Computed values

* SrAu2Al [Pnma]: r2SCAN ⟨V_Bader⟩(Sr) 18.5 Å^3, ⟨V_Bader⟩(Au) 30.1 Å^3, ⟨V_Bader⟩(Al) 10.4 Å^3
* Ti6C3O2N [C2/m]: r2SCAN K_0 253 GPa
* AuSeO3 [P-1]: r2SCAN r2SCAN gap without SOC 1.39 eV
* calcium yttrium zinc germanide Ca2YZn4Ge4 [Immm]: r2SCAN mean Bader charge on calcium atoms 1.40 e, mean Bader charge on yttrium atoms 1.66 e, mean Bader charge on zinc atoms -0.10 e, mean Bader charge on germanium atoms -1.01 e
* C9H9FN2O [P-1]: HSE06 calculated min. direct gap 3.91 eV, calculated energy gap including spin-orbit interaction 3.85 eV
* ScMnFeSi2 [I-4m2]: r2SCAN bandwidth of hyperbolic dispersion 0.00 eV, interband ε_2 averaged over 800–2500 nm 34
* Ca2HfTaAs4 [P2/m]: r2SCAN reflectance trough wavelength 460 nm, reflectance at the dip 31 %
* Li2ThBr6 [P-31m]: r2SCAN+rVV10 effective electron mass in the c direction 19 mₑ
* cesium yttrium plutonium iodide CsYPuI6 [P312]: r2SCAN+U net magnetic moment μ 0.67 Bohr magnetons per atom
* Ra2HIO6 [Cm]: r2SCAN V/N 15.8 Å^3/atom
* strontium magnesium iridium germanide SrMgIrGe2 [I-4m2]: r2SCAN ε_2^inter(3 eV) 11, ε_2^inter(5 eV) 8.4
* LaSn2 [Cmmm]: r2SCAN 5p-projected electron count per Sn site in the occupied bands 2.5, occupied Sn 5p band center relative to the Fermi level -1.98 eV